Computed values

In3PAsSb [P3m1] by DFT (LDA) → atomic volume 29 Å³ per atom
Pb2ZrTiO6 [R3m] by DFT-PBE (remark: doubtful: it includes the strain energy of another functional's geometry) → formation energy per atom -2.4 eV per atom
intermetallic NiW3 [Fm-3m] by EAM (force field) → lowest optical-branch frequency at the BZ center (negative for an imaginary mode) 178.7 cm^-1
Ca2Y2CP2 [P-6m2] by PET-MAD-S 1.6 (machine-learned potential) → G_H 23.01 GPa, isotropic Young's modulus in the Voigt–Reuss–Hill (VRH) scheme 61.52 GPa, C11 104.1 GPa, C12 69.23 GPa, C13 27.03 GPa, C33 113.4 GPa